First-principles data

rock-salt ZnO [Fm-3m], (001) surface, 10.7 Å film | PBEsol+D3(BJ) | electron affinity: 3.8 eV; vs experimental value: ZnO (wurtzite, P63mc): electron affinity 4.35 eV
LiCaN [Pnma], (010) surface, 5.4 Å film | r²SCAN | electron affinity: 2.5 eV
(010)-oriented monoclinic TaVO5 surface [P2_1/m, no. 11], film 5.6 angstroms in thickness | r²SCAN | electron affinity: 4.8 eV
(100)-oriented monoclinic ordered In0.8Al0.2P0.4As0.6 surface [C2, no. 5], film 18.7 angstroms in thickness | GGA-PBE | electron affinity: 3.3 eV
rhombohedral AgP2BiSe6 [R-3, no. 148], isolated sheet, layer count 3 | DFT-LDA (remark: doubtful) | electron affinity: 4.5 eV
(001)-oriented orthorhombic BaAg2SnS4 surface [I222, no. 23], film 4.2 angstroms in thickness | GGA-PBE | electron affinity: 3.8 eV
(11-20)-oriented trigonal ordered GaP0.5Sb0.5 surface [P3m1, no. 156], film 6.2 angstroms in thickness | GGA-PBE | electron affinity: 4.6 eV
(110)-oriented 3C-silicon carbide surface [F-43m, no. 216], H-passivated thin film, t = 7.8 Å | HSE06@PBE | electron affinity: 2.7 eV
InAlO3 [R3m], (11-20) surface, 9.7 Å film | HSE06@PBE | electron affinity: 4.0 eV
(11-20)-oriented rhombohedral In4NP3 surface [R3m, no. 160], film 6.1 angstroms in thickness | GGA-PBEsol | electron affinity: 4.4 eV
(110)-oriented orthorhombic NaSi2N3 surface [Cmc2_1, no. 36], film 4.8 angstroms in thickness | GGA-PBEsol | electron affinity: 1.4 eV
(010)-oriented monoclinic Na2CdSnSe4 surface [C2/m, no. 12], film 9.9 angstroms in thickness | revPBE | electron affinity: 4.2 eV